First-principles data

At the BEEF-vdW level, Zn on the Au site (next to 2 Ni and 6 Sn) in Ni₂Au₃CuSn₆ [#162] (1/9 substitution) shows a density of states within about 0.4 eV of the Fermi energy of 0.449 states/eV per atom.
At the PBEsol level, Ca₂Mn₃ReO₁₆ [#8] (remark: doubtful: it includes the strain energy of another functional's geometry) shows a formation energy referenced to the P3̄m1 phases of CaMn₂O₈ and CaRe₂O₈ of 0.626 meV per atom.
At the HSE12 level, a sheet of In3GaTe2Se2 [Pm] (2 layers) (remark: doubtful) shows an ionization potential of 5.95 eV.
At the r2SCAN level, V₃W₃Mo(010) surface [#2] (12.6 Å thick) shows an E_surf of 3.56 J/m².
According to r2SCAN, Si4C3Ge [Pmc21] has an atomic volume of 12.5 Å³/atom.
According to HSE06, a neutral vacant Te site (site 6 of 9) in Zn₁₀STe₉ [#1] (periodic cell with 40 atoms) has an avg. 1NN radial relaxation around the defect (+ outward, − inward) of -0.059 Å and a largest displacement of a host atom of 1.349 Å.
According to BEEF-vdW, Rh substituting for Co in Hf3Co2Cu3 [P31m] (1 in 6) (remark: doubtful: it includes the strain energy of another functional's geometry) has a ΔE_sub of -0.58 eV.
At the PBEsol level, Zr₄CuP [#124] shows a density of states within about 0.4 eV of the Fermi energy of 0.902 states/eV per atom.
At the HSE12s level, IrCo₄Ni₃(112̄0) surface [#156] (5.1 Å thick) (remark: doubtful: the cells may be in different spin or electronic states, so their differences needn't come from the stated change) shows a magnetization M of 1.49 μB per atom.
According to r2SCAN+rVV10, IrPdCoNiSi₂ [#25] has an atomic volume of 12.2 Å³/atom.
According to r2SCAN, HfRh₆Al₅(010) surface [#65] (6.3 Å thick) has a mean nearest-neighbour (NN) spacing of 2.597 Å, a film thickness t from the outermost nuclear positions of 4.390 Å and a minimum distance between any two atoms of 2.568 Å.
At the PET-OMat-S (machine-learned potential) level, Pt on the Fe site in full-Heusler FeCo₂Ga (1/8 substitution) shows a ΔE_sub of 0.61 eV.